First-principles data

We ran r2SCAN+rVV10 on lanthanum iodide (Cmcm) (calculated at 600 K) and found that its phonon frequency below which 50% of the heat is carried for a grain size of 100 nm is 37 cm^-1 and its phonon frequency below which 90% of the heat is carried for a grain size of 100 nm is 100 cm^-1.